According to r²SCAN+rVV10, the (001) surface of CoPd2 (I4/mmm) (22.2 Å film) has a computed bandgap energy of 0.0 eV.
At the HSE06 level, the (11-20) surface of Al3RhS6 (R-3, no. 148) (9.0 Å thick) shows a computed bandgap energy of 1.5 eV.
At the HSEsol level, the (0 1 0) surface of TiZrN (C2/m, no. 12) (9.5 Å thick) shows a computed bandgap energy of 0.0 eV.
At the HISS level, the (1 1 0) surface of AgAuSr (Pnma, no. 62) (6.0 Å thick) shows a computed bandgap energy of 0.0 eV.
At the PBEsol level, PdCo2La6 (P-31m, no. 162) shows a computed bandgap energy of 0.0 eV.
At the HSE06 level, the (110) surface of Nb5Cu (P4/mmm) (7.0 Å film) shows a computed bandgap energy of 0.0 eV.
At the r²SCAN+D4 level, the (110) surface of MgCdTe2 (Pmc21) (7.9 Å film) shows a computed bandgap energy of 2.4 eV.
According to PBEsol, YLa5As6 (C2/m, no. 12) has a computed bandgap energy of 0.0 eV.
At the HSE06 level, Sc4SbS4 (C2/m) shows a computed bandgap energy of 0.0 eV.
At the HSE06 level, a (10-10) thin film of BiAu (t ≈ 12 Å, outermost Bi atoms replaced with Sn) shows a computed bandgap energy of 0.0 eV.
At the MS-B86bl level, the (11-20) surface of Al5NiPt3 (P3m1, no. 156) (8.3 Å thick) shows a computed bandgap energy of 0.0 eV.
At the r²SCAN level, NbTi (I4/mmm, no. 139) shows a computed bandgap energy of 0.0 eV.